Formula & Symmetry & Functional & R(450 nm) [%] & R(550 nm) [%] & R(633 nm) [%] & R(650 nm) [%] \\
\hline
MgAuAs & F-43m & r2SCAN & 37 & 35 & 35 & 35 \\
Ca2Au7Ge2 & C2/m & r2SCAN & 58 & 64 & 66 & 67 \\
Pd3BiP & Imma & r2SCAN & 54 & 55 & 52 & 52 \\
DyFe2B2 & I4/mmm & r2SCAN & 46 & 47 & 47 & 48 \\